When a single copper adatom on copper (100) with ruthenium on a quarter of the top-layer lattice sites is calculated with transition-state theory on PBEsol (remark: not checked against measurements; the added element's arrangement is assumed; the prefactor is assumed, and may be tenfold off), the adatom-surface atom exchange rate per path at 25 °C is 0.067 s⁻¹, the adatom-surface atom exchange rate per path at 100 °C is 38 s⁻¹, the adatom-surface atom exchange rate per path at 250 °C is 53000 s⁻¹ and the adatom-surface atom exchange rate per path at 400 °C is 2.9e+06 s⁻¹. When a single W adatom on Ta(110) with In in a quarter of its top layer is calculated with transition-state theory on r²SCAN+rVV10 (remark: not checked against measurements; a lower route may have been missed; the added element's arrangement is assumed; the prefactor is assumed, and may be tenfold off), the adatom-surface atom exchange rate per path at 25 °C is 6.3e-05 s⁻¹, the adatom-surface atom exchange rate per path at 100 °C is 0.14 s⁻¹, the adatom-surface atom exchange rate per path at 250 °C is 880 s⁻¹ and the adatom-surface atom exchange rate per path at 400 °C is 110000 s⁻¹.